Calculated properties

Compound, System, Functional, Remark, "Core-level C 1s binding-energy shift (relative to C bonded to H, O and 2 C in gaseous VO(OiPr)3) [eV]", "Initial-state part of the C 1s shift (relative to C bonded to H, O and 2 C in gaseous VO(OiPr)3) [eV]", "Final-state (screening) part of the C 1s shift (relative to C bonded to H, O and 2 C in gaseous VO(OiPr)3) [eV]"
"hydroxylated α-cristobalite SiO2(101) (single silanols, 4.9 OH/nm²)", "C atom (in C6H16O4V; bonded to H, O and 2 C; one of 2 alike) of the adsorbed product of the step O-VO(OiPr)2* + H2O → O-V(OH)2(OiPr)2* (earlier: VO(OiPr)3 binds at O-H and loses OiPr as iPrOH), adsorbate coverage of 0.61 per nm²", r²SCAN ΔSCF on r²SCAN+rVV10 geometries, not checked against measurements; the product may have lower forms, 0.06, 0.70, -0.64